DFT results

When the etch step (*O)SiF3 + HF(g) + NH3(g) → *OH + NH3(g) + SiF4(g) (HF breaking the last Si-O back bond, with NH3 as the proton's relay; once the site has reacted with 2 HF) on a-SiO₂, surface OH number density = 4.1 per nm² (initial bond lengths at one Si site: Si–F 1.57, 1.57, 1.57 Å, Si–O 1.59 Å, cell area 1.45 nm²) is calculated with rev-vdW-DF2//r²SCAN+rVV10 (remark: r2SCAN+rVV10 missed its lab check on barriers; a higher saddle may lie on the way; a lower path may exist; a structure isn't fully relaxed; one patch of a glass that a learned potential made; one site of one small amorphous model; the saddle covers only a later part of the step; the saddle may be that of another motion; the surface is metastable, as it has a lower form), the transition-state energy (relative to the separated reactants) is -0.75 eV.